MoO₂Cl₂ adsorbed on Si-precovered Mo(110) with 10.7 Si atoms per nm², in-plane cell area 1.12 nm² / rev-vdW-DF2 (remark: this method missed its lab check on clean surfaces; an adsorbed state may be short-lived) / adsorption energy ΔE_ads (exothermic negative): -2.10 eV
WCl₆ adsorbate on the clean (111) surface of rhodium, undissociated, 1.01 molecules/nm² / rev-vdW-DF2 (remark: the same calculation in r2SCAN+rVV10 missed its lab check; at best metastable, as a reacted form is lower in r2SCAN+rVV10) / adsorbate binding energy Eb (more negative = stronger binding): -2.94 eV
WCl₅/wz-ZnO(101̄0), hydroxylated (terminal OH: 3.0 nm⁻², bridging OH: 3.0 nm⁻², H₂O: 3.0 nm⁻²), undissociated, 0.75 molecules/nm² / rev-vdW-DF2//r²SCAN+rVV10 (remark: not checked against measurements; a bond of the surface opens) / adsorbate binding energy Eb (more negative = stronger binding): -2.54 eV
benzene adsorbed on hydroxylated monoclinic ZrO2(-111), with 4.5 bridging OH per nm², coverage 0.75 per nm², intact / HSE06-D3//r²SCAN+rVV10 (remark: not checked against measurements) / adsorbate binding energy Eb (more negative = stronger binding): -0.92 eV
Si(nPr)(OMe)3 adsorbed on β-Si3N4(0001) with 6.0 NH2 and 6.0 NH per nm², undissociated, 0.67 molecules/nm² / HSE06-D3//r²SCAN+rVV10 (remark: not checked against measurements) / adsorbate binding energy Eb (more negative = stronger binding): -0.83 eV
BuNH2 adsorbed on α-cristobalite SiO2(101) with 4.9 single silanols per nm², undissociated, 0.61 molecules/nm² / HSE06-D3//r²SCAN+rVV10 (remark: the same calculation in r2SCAN+rVV10 missed its lab check) / adsorbate binding energy Eb (more negative = stronger binding): -1.04 eV
NMe3 adsorbed on bare NiSi(010), in the setting Pnma, whose b is the shortest axis, undissociated, 0.89 molecules/nm² / r²SCAN+rVV10 (remark: not checked against measurements; the thin slab distorts) / adsorbate binding energy Eb (more negative = stronger binding): -1.50 eV
atomic H adsorbed on amorphous Si2N2O with 1.7 NH2, 3.4 OH and 3.4 NH per nm², 0.85 adsorbates per nm² / HSE06-D3//r²SCAN+rVV10 (remark: not checked against measurements; one small patch, and a learned potential made the glass; the surface is metastable, as it has a lower form) / adsorbate binding energy Eb (more negative = stronger binding): -0.05 eV / adsorption energy relative to ½ H₂: 2.22 eV